[harmonic transition-state theory on RPBE//rev-vdW-DF2] dissociation of adsorbed CH3NH into adsorbed CH3 and NH on the Al-terminated Al3Ta(110) surface (remark: the program warned about an electronic state): log10 of the forward rate constant in s⁻¹ (200 °C) = -6.9, log10 of the forward rate constant in s⁻¹ (300 °C) = -3.2, log10 of the forward rate constant in s⁻¹ (400 °C) = -0.5, log10 of the backward rate constant in s⁻¹ (300 °C, per site at unit coverages) = -6.8
[harmonic transition-state theory on r²SCAN+rVV10//rev-vdW-DF2] reaction Mo(N(CH3)2)2(NH2)* → Mo(N(CH3)2)2* + NH2* on Mo/N-terminated β-Mo2N(001) (remark: the same calculation in rev-vdW-DF2 missed its lab check on barriers): log10 of the forward rate constant in s⁻¹ (200 °C) = 5.1, log10 of the forward rate constant in s⁻¹ (300 °C) = 6.3, log10 of the forward rate constant in s⁻¹ (400 °C) = 7.1, log10 of the backward rate constant in s⁻¹ (300 °C, per site at unit coverages) = 5.6
[harmonic transition-state theory on optB88-vdW//rev-vdW-DF2] SiH3I(ads) → SiH2I(ads) + H(ads) on Si-terminated tetragonal WSi2(112) (remark: the same calculation in rev-vdW-DF2 missed its lab check on barriers; DFT didn't follow the whole path): log10 of the forward rate constant in s⁻¹ (200 °C) = 9.3, log10 of the forward rate constant in s⁻¹ (300 °C) = 9.8, log10 of the forward rate constant in s⁻¹ (400 °C) = 10.1, log10 of the backward rate constant in s⁻¹ (300 °C, per site at unit coverages) = 0.2, log10 of the reaction probability per collision from the gas (300 °C) = -1.4
[harmonic transition-state theory on rev-vdW-DF2] decomposition of surface-bound BH3 to surface-bound BH2 and hydrogen adatom on Ru(10-11) (remark: this method missed its lab check on barriers): log10 of the forward rate constant in s⁻¹ (200 °C) = 12.8, log10 of the forward rate constant in s⁻¹ (300 °C) = 12.9, log10 of the forward rate constant in s⁻¹ (400 °C) = 13.1, log10 of the backward rate constant in s⁻¹ (300 °C, per site at unit coverages) = 8.4, log10 of the reaction probability per collision from the gas (300 °C) = 0.0
[harmonic transition-state theory on rev-vdW-DF2] elementary step Ta(NH)F3* → Ta(HF)NF2* on the N termination of ε-TaN(10-11) (remark: this method missed its lab check on barriers; a lower path, on which other bonds change too, may exist; the barrier may be too low, as DFT didn't follow the whole path; a much lower path may exist): log10 of the forward rate constant in s⁻¹ (200 °C) = -10.5, log10 of the forward rate constant in s⁻¹ (300 °C) = -6.3, log10 of the forward rate constant in s⁻¹ (400 °C) = -3.3, log10 of the backward rate constant in s⁻¹ (300 °C) = 6.8
[harmonic transition-state theory on r²SCAN+rVV10//rev-vdW-DF2] CH3NH(a) → CH3N(a) + H(a) step on the C49-TiSi2(021) slab terminated by Si (bulk cell with a < c < b) (remark: the same calculation in rev-vdW-DF2 missed its lab check on barriers): log10 of the forward rate constant in s⁻¹ (200 °C) = 1.6, log10 of the forward rate constant in s⁻¹ (300 °C) = 3.6, log10 of the forward rate constant in s⁻¹ (400 °C) = 5.1, log10 of the backward rate constant in s⁻¹ (300 °C, per site at unit coverages) = 3.4
[harmonic transition-state theory on r²SCAN+rVV10//rev-vdW-DF2] the reaction H2* + O* → OH* + H* on Mo(321) (remark: the same calculation in rev-vdW-DF2 missed its lab check on barriers): log10 of the forward rate constant in s⁻¹ (200 °C, per site at unit coverages) = 3.0, log10 of the forward rate constant in s⁻¹ (300 °C, per site at unit coverages) = 4.7, log10 of the forward rate constant in s⁻¹ (400 °C, per site at unit coverages) = 5.9, log10 of the backward rate constant in s⁻¹ (300 °C, per site at unit coverages) = 2.3
[harmonic transition-state theory on rev-vdW-DF2] W(OH)F4* dissociation into WF4* and OH* on W(110) (remark: this method missed its lab check on barriers): log10 of the forward rate constant in s⁻¹ (200 °C) = 10.7, log10 of the forward rate constant in s⁻¹ (300 °C) = 10.9, log10 of the forward rate constant in s⁻¹ (400 °C) = 11.1, log10 of the backward rate constant in s⁻¹ (300 °C, per site at unit coverages) = 6.8
[harmonic transition-state theory on r²SCAN+rVV10//rev-vdW-DF2] the reaction RhCl(PF3)2* + Si* → Rh(PF3)2* + SiCl* on Rh(111) precovered with 10.2 Si per nm², 1.57 nm² cell (remark: the same calculation in rev-vdW-DF2 missed its lab check on clean surfaces' barriers; an adsorbed state may be short-lived; it may split as it lands; the surface itself rearranges; the barrier may be too low, as DFT didn't follow the whole path; the slab's lower magnetic state isn't used; may be too fast, as any rise to the separated fragments isn't counted): log10 of the forward rate constant in s⁻¹ (200 °C, per site at unit coverages) = 6.3, log10 of the forward rate constant in s⁻¹ (300 °C, per site at unit coverages) = 7.4, log10 of the forward rate constant in s⁻¹ (400 °C, per site at unit coverages) = 8.2
[harmonic transition-state theory on optB88-vdW//rev-vdW-DF2] the reaction Si2H6* → SiH3SiH2* + H* on Si-terminated CoSi2(111) precovered with 6.3 CH2CHCH2 per nm², 1.12 nm² cell (remark: the same calculation in rev-vdW-DF2 missed its lab check on clean surfaces' barriers; the surface itself rearranges; the search may have missed a lower arrangement of the layer; the barrier may be too low, as DFT didn't follow the whole path; a lower path may have been missed): log10 of the forward rate constant in s⁻¹ (200 °C) = -10.6, log10 of the forward rate constant in s⁻¹ (300 °C) = -6.8, log10 of the forward rate constant in s⁻¹ (400 °C) = -4.2, log10 of the reaction probability per collision from the gas (300 °C, if the layer doesn't block it) = -17.4
[harmonic transition-state theory on rev-vdW-DF2] the reaction CCN* → CN* + C* on Al-terminated γ-TiAl(110) (remark: this method missed its lab check on barriers): log10 of the forward rate constant in s⁻¹ (200 °C) = 1.6, log10 of the forward rate constant in s⁻¹ (300 °C) = 3.7, log10 of the forward rate constant in s⁻¹ (400 °C) = 5.1, log10 of the backward rate constant in s⁻¹ (300 °C, per site at unit coverages) = 4.8
[harmonic transition-state theory on rev-vdW-DF2] decomposition of surface-bound SiHF3 to surface-bound SiF3 and hydrogen adatom on Ir(111) (remark: this method missed its lab check on barriers; the path may rise further; it probably has a faster way to split; only an estimate, as no saddle converged): log10 of the forward rate constant in s⁻¹ (200 °C) = 12.0, log10 of the forward rate constant in s⁻¹ (300 °C) = 12.1, log10 of the forward rate constant in s⁻¹ (400 °C) = 12.1, log10 of the backward rate constant in s⁻¹ (300 °C, per site at unit coverages) = -0.4, log10 of the reaction probability per collision from the gas (300 °C) = -1.4